DFT results

| Compound | Space group | Theory | Result |
|---|---|---|---|
| LiBiOSe | P4/nmm | PBEsol | electron effective mass 0.23 m_0 |
| RbK₂Cu₃Bi₂ | R-3m | HSE06 | density 5.141 g cm⁻³; average distance from each atom to its closest neighbor 3.032 Å; a-axis length 6.207 Å; c-axis lattice parameter 22.42 Å; average of the 3 shortest interatomic distances from the Bi site 2.612 Å |